Ta4AuC2P (P-6m2) by r²SCAN => interband ε_2 at 3 eV 14, interband ε_2 at 5 eV 11
Mg1 Pd2 Zn2 (P4/mbm) by r²SCAN => interband ε_2 at 0.5 eV 52, interband ε_2 at 0.75 eV 38, interband ε_2 at 1 eV 24, interband ε_2 at 1.25 eV 15, interband ε_2 at 1.5 eV 16, interband ε_2 at 2 eV 8.3
Pd9InBi2 (P4/mmm) by r²SCAN => interband ε_2 at 3 eV 12, interband ε_2 at 5 eV 6.4
Ca2Cu3Ga (P63/mmc) by r²SCAN => interband ε_2 at 3 eV 8.6, interband ε_2 at 5 eV 5.0
Cu1 Rb2 Te2 (C2/m) by r²SCAN+rVV10 => interband ε_2 at 0.5 eV 10, interband ε_2 at 0.75 eV 13, interband ε_2 at 1 eV 7.5, interband ε_2 at 1.25 eV 6.1, interband ε_2 at 1.5 eV 0.97, interband ε_2 at 2 eV 0.20
InHf4Te8 (R-3m) by r²SCAN+rVV10 => interband ε_2 at 3 eV 5.6, interband ε_2 at 5 eV 10
LaAu2Bi (P63/mmc) by r²SCAN+rVV10 => interband ε_2 at 0.5 eV 57, interband ε_2 at 0.75 eV 51, interband ε_2 at 1 eV 36, interband ε_2 at 1.25 eV 28, interband ε_2 at 1.5 eV 26, interband ε_2 at 2 eV 17
Rh1 V3 (Immm) by r²SCAN => interband ε_2 at 0.5 eV 119, interband ε_2 at 0.75 eV 80, interband ε_2 at 1 eV 62, interband ε_2 at 1.25 eV 49, interband ε_2 at 1.5 eV 43, interband ε_2 at 2 eV 30
NaCaPt2P2 (Pmc21) by r²SCAN => interband ε_2 at 0.5 eV 14, interband ε_2 at 0.75 eV 12, interband ε_2 at 1 eV 4.2, interband ε_2 at 1.25 eV 2.1, interband ε_2 at 1.5 eV 5.2, interband ε_2 at 2 eV 20
Nb1 Sc5 Zn4 (P4/mmm) by r²SCAN => interband ε_2 at 0.5 eV 50, interband ε_2 at 0.75 eV 24, interband ε_2 at 1 eV 17, interband ε_2 at 1.25 eV 15, interband ε_2 at 1.5 eV 17, interband ε_2 at 2 eV 16
NbAs (Cmcm) by r²SCAN => interband ε_2 at 3 eV 16, interband ε_2 at 5 eV 14
Fe3 Mn1 V4 (P4/mmm) by r²SCAN => interband ε_2 at 0.5 eV 119, interband ε_2 at 0.75 eV 41, interband ε_2 at 1 eV 22, interband ε_2 at 1.25 eV 21, interband ε_2 at 1.5 eV 21, interband ε_2 at 2 eV 17